First-principles data

crystal; symmetry; functional; volume [Å3/atom]
F2 H1 Sc1; No. 123; DFT (PBE); 16